formula & space group & case & observed & method & remark & result \\
\hline
Heusler Ni$_2$CuSn & - & (111) biaxial strain, ε$_∥$ = -3%, ε$_⊥$ = 0 & - & r2SCAN & - & mean nearest-neighbour (NN) spacing 2.490 Å; shortest Sn–X distance (X in the first shell) 2.500 Å; longest Sn bond length in the first coordination shell 2.542 Å \\
SnSi5N8 & I-4 & - & - & PBEsol & - & directionally averaged hole effective mass (harmonic mean) 1.306 m0; VRH shear modulus G 115.0 GPa; VRH Young's modulus 296.5 GPa; elastic constant C$_{11}$ 335.3 GPa; elastic constant C$_{12}$ 191.1 GPa \\
Nb$_3$Cu & Pm$\bar{3}$n, No. 223 & - & - & PET-OMat-S (machine-learned potential) & - & VRH shear modulus G 57.47 GPa; VRH Young's modulus 153.8 GPa; elastic constant C$_{11}$ 298.9 GPa; elastic constant C$_{12}$ 88.48 GPa; elastic constant C$_{44}$ 37.41 GPa; ν (Hill average) 0.338 \\
NaZnCdInS$_4$ & P1, No. 1 & ordered, space group P1, 80% unlike pairs & - & PBEsol & doubtful: it relaxed to a cell whose proportions differ from the given one's by over 8% & conduction-band effective mass 0.16 m0 \\
BaAl2Mn2O8 & P-3 & - & - & SCAN & - & magnetization M 0.46 μ_B/atom \\
InB$_3$P$_3$As & Cm, No. 8 & at a pressure of 6 GPa & - & r2SCAN & - & longest B bond length in the first coordination shell 2.213 Å; ΔV/V -4.755 % \\
β-manganese monoboride & - & (010) biaxial strain, ε$_∥$ = +1.5%, ε$_⊥$ = 0 & unstrained MnB (Pnma): band gap = 0 eV (a metal, no gap) & r2SCAN & - & theoretical electronic band gap 0.00 eV \\
Ca$_3$Mg & Cmcm, No. 63 & uniaxially strained by +0.75% along [001] & - & PBEsol & - & density of states within about 0.2 eV of the Fermi energy 1.295 states/eV per atom \\
HfPd2Cu & P4/mmm & - & - & PBEsol & - & mean atomic volume 15.3 Å^3/atom \\
Hf$_4$Ru$_2$NiGa & R$\bar{3}$m, No. 166 & - & - & PBEsol & - & heat of formation -0.49 eV atom⁻¹ \\
TiFeN & P4/nmm & - & - & PBEsol & without LO-TO splitting & highest optical phonon frequency at Γ 609 1/cm \\
InSbSSe$_2$ & P3m1, No. 156 & - & - & LDA & - & theoretical E$_g$^dir 0.252 eV \\
V$_{12}$PbAs$_3$ & Fm$\bar{3}$, No. 202 & - & - & PET-MAD-S 1.6 (machine-learned potential) & - & mean atomic volume 13.6 Å^3/atom \\
Cd3GeO4 & P1 & on the lattice of Hg3GeO4 & - & PBEsol & - & median optical excitation energy 4.369 eV \\
Ta$_4$Mo$_3$Ir & Pmmm, No. 47 & (001)-plane biaxial strain: +2.4% & - & PBEsol & - & mean atomic volume 16.6 Å^3/atom \\
Pb$_2$ZnSnTe$_4$ & P4/mmm, No. 123 & at a pressure of 1.5 GPa & - & PBEsol & - & mean atomic volume 29.6 Å^3/atom \\